Calculated properties

Formula & Symmetry & Case & Theory & Remark & Result \\
\hline
tetragonal MgZnO$_2$ & P$\bar{4}$2$_1$m, No. 113 & neutral Zn vacancy (site 1 of 2), periodic cell with 32 atoms & DFT-PBEsol & doubtful: the cell isn't fully relaxed & cell spin magnetic moment 0.000 μ_B; largest on-site spin moment 0.428 μ_B \\
rhombohedral InAl$_3$P$_2$Sb$_2$ & R3m, No. 160 & Sn on the Sb site (next to 4 Al), 1/8 substitution & r2SCAN+D3(BJ) & doubtful: the moment doesn't fit the electron count, so bands are partly filled on this k-mesh & cell spin magnetic moment 0.556 μ_B; largest on-site spin moment 0.095 μ_B \\
scheelite-type SrMoO$_4$ & - & Ti on the Mo site, 1/4 substitution & r2SCAN+D3(BJ)-ATM & - & cell spin magnetic moment 2 μ_B; largest on-site spin moment 0.693 μ_B \\
CaV2O5 & P21/m & Bi substituting for Ca, 1 in 4 & DFT (r2SCAN) & doubtful & cell spin magnetic moment 0.040 μ_B; largest on-site spin moment 0.952 μ_B \\
rhombohedral NaCa$_2$AgBr$_6$ & R3, No. 146 & In on the Ca site (site 1 of 2), 1/6 substitution & PBEsol+SOC & - & cell spin magnetic moment 0.999 μ_B; largest on-site spin moment 0.334 μ_B; largest absolute orbital contribution to an atom's magnetic moment 0.005 μ_B \\
zinc-blende BeO & - & N on the O site, 1/27 substitution & DFT (r2SCAN) & - & cell spin magnetic moment 1 μ_B; largest on-site spin moment 0.485 μ_B \\
rhombohedral In$_3$Ga$_2$AlN$_6$ & R3, No. 146 & Cd on the Ga site (site 1 of 2), 1/4 substitution & DFT (r2SCAN) & doubtful: the moment doesn't fit the electron count, so bands are partly filled on this k-mesh & cell spin magnetic moment 0.747 μ_B; largest on-site spin moment 0.126 μ_B \\
monoclinic In$_2$Ga$_2$PAs$_3$ & Pm, No. 6 & neutral In vacancy (next to 3 As and 1 P), periodic cell with 32 atoms & DFT-PBEsol & doubtful & cell spin magnetic moment 0.168 μ_B; largest on-site spin moment 0.019 μ_B \\
trirutile NiTa$_2$O$_6$ & - & Ru on the Ni site, 1/4 substitution & r2SCAN+rVV10 & - & cell spin magnetic moment 6 μ_B; largest on-site spin moment 1.688 μ_B \\
triclinic NaC$_4$N$_3$ & P$\bar{1}$, No. 2 & B on the C site (site 2 of 4), 6.25% B-doped & DFT (r2SCAN) & - & cell spin magnetic moment 1 μ_B; largest on-site spin moment 0.228 μ_B \\
cubic Ni$_2$GeO$_4$ & Fd$\bar{3}$m, No. 227 & H on the O site, 1/16 substitution & DFT (r2SCAN) & - & cell spin magnetic moment 15 μ_B; largest on-site spin moment 1.683 μ_B \\
tetragonal VNi$_{14}$Ge & P4/mmm, No. 123 & neutral Ni vacancy (site 2 of 5), periodic cell with 32 atoms & hybrid DFT (HSE06) & - & cell spin magnetic moment 17.11 μ_B; largest on-site spin moment 1.222 μ_B \\
RbGaBiH & P3m1 & neutral Bi vacancy, 36-atom cell & DFT-PBEsol & doubtful & cell spin magnetic moment 0.492 μ_B; largest on-site spin moment 0.009 μ_B \\
alpha-CuI$_2$O$_6$ & - & S on the O site (site 3 of 6), 1/24 substitution & DFT-PBEsol & - & cell spin magnetic moment 4 μ_B; largest on-site spin moment 0.608 μ_B \\
trigonal MgCdSSe & P3m1, No. 156 & As on the S site (next to 3 Cd and 1 Mg), 1/8 substitution & DFT (LDA) & doubtful: the moment doesn't fit the electron count, so bands are partly filled on this k-mesh & cell spin magnetic moment 0.574 μ_B; largest on-site spin moment 0.327 μ_B \\
rhombohedral Cd$_2$Zn$_5$S$_7$ & R3m, No. 160 & neutral H interstitial defect, periodic cell with 42 atoms & hybrid DFT (HSE06) & doubtful & cell spin magnetic moment 0.500 μ_B; largest on-site spin moment 0.114 μ_B \\